When a Cd atom occupying a Sn lattice site in Pd₉Sn₂Bi [P4/mmm] (dopant: Cd, 25%) is calculated with MS2 (remark: doubtful: the average over energy may be far from the value at the Fermi level itself, and can even change the other way), the D(E) averaged from about 0.4 eV below to about 0.4 eV above E_F is 0.464 states/eV per atom. We ran optB88-vdW on CaPd12Sn3 [P4/mmm] and found that its D(E) averaged from about 0.4 eV below to about 0.4 eV above E_F is 0.520 states/eV per atom. We ran vdW-DF3-opt2 on Ga₂PAs [P4/mmm] and found that its D(E) averaged from about 0.4 eV below to about 0.4 eV above E_F is 0.509 states/eV per atom. When Ca₂TiIr₃ [P6₃/mmc] is calculated with HISS, the D(E) averaged from about 0.4 eV below to about 0.4 eV above E_F is 0.487 states/eV per atom. When Sc₃Ir₃Ge₂Si [P31m] is calculated with rev-vdW-DF2, the D(E) averaged from about 0.4 eV below to about 0.4 eV above E_F is 0.345 states/eV per atom. When Ru₄Ir [P-6m2] is calculated with PBEsol+SOC, the D(E) averaged from about 0.4 eV below to about 0.4 eV above E_F is 0.843 states/eV per atom. We ran r²SCAN+rVV10 on MnCoSi₂ [C2/m] and found that its D(E) averaged from about 0.4 eV below to about 0.4 eV above E_F is 0.269 states/eV per atom. When Sn₁₄SiC [I-42m] is calculated with LDA, the D(E) averaged from about 0.4 eV below to about 0.4 eV above E_F is 0.202 states/eV per atom. We ran MS0 on neutral O at an interstitial site in Fr₂CuF₆ [Fm-3m] (periodic cell with 36 atoms) (remark: doubtful: the cells may differ in a second way, such as a distortion that only some of them made, so their differences needn't come from the stated change) and found that its D(E) averaged from about 0.4 eV below to about 0.4 eV above E_F is 0.274 states/eV per atom. We ran LDA on NbSe2 [P63/mmc] and found that its D(E) averaged from about 0.4 eV below to about 0.4 eV above E_F is 0.655 states/eV per atom. When a neutral Au-on-Pd antisite (site 2 of 2) in Pd₃Au [I4/mmm] (periodic cell with 32 atoms) is calculated with HSE, the D(E) averaged from about 0.4 eV below to about 0.4 eV above E_F is 0.973 states/eV per atom. We ran r²SCAN+SOC on a Sn atom occupying a Zr lattice site (next to 2 N and 2 O) in Zr₈N₃O₂ [C2/m] (1 in every 16 substituted) and found that its D(E) averaged from about 0.4 eV below to about 0.4 eV above E_F is 0.436 states/eV per atom. When a neutral Zn vacancy (site 3 of 3) in Zr₄NbZn₅ [P4/mmm] (periodic cell with 40 atoms) is calculated with r²SCAN+SOC, the D(E) averaged from about 0.4 eV below to about 0.4 eV above E_F is 0.627 states/eV per atom. When a Ge atom occupying an Al lattice site in Ca₄Zn₂Al [R-3m] (1 in every 4 substituted) is calculated with r²SCAN, the D(E) averaged from about 0.4 eV below to about 0.4 eV above E_F is 0.647 states/eV per atom. When a Ga atom occupying a Si lattice site (next to 8 Mo and 2 Si) in Mo₅Si₃ [C2/c] (1 in every 12 substituted) is calculated with r²SCAN, the D(E) averaged from about 0.4 eV below to about 0.4 eV above E_F is 0.598 states/eV per atom. We ran r²SCAN-L on a Pt atom occupying a Co lattice site in Fe₅CoSi₂ [P-4m2] (1 in every 4 substituted) and found that its D(E) averaged from about 0.4 eV below to about 0.4 eV above E_F is 0.633 states/eV per atom, its spin polarization near the Fermi level is -6.36 %, its net μ_spin per cell is 42.87 μ_B and its largest local magnetic moment (spin contribution) is 2.600 μ_B.